Calculated properties

We ran r²SCAN+rVV10 on BaPtAuSb2 [P21/m] and found that its net spin moment is 0.0 Bohr magnetons per atom.

We ran r²SCAN+U on the vanadium oxide V2O5 [Imm2] and found that its net spin moment is 0.0 Bohr magnetons per atom.